Compound, Space group, Case, Method, Calculated band-gap energy [eV]
rhombohedral CrNaSe2, "R-3m, #166", "+3% biaxial strain in the (0001) plane, other dimensions held", PW91, 0.69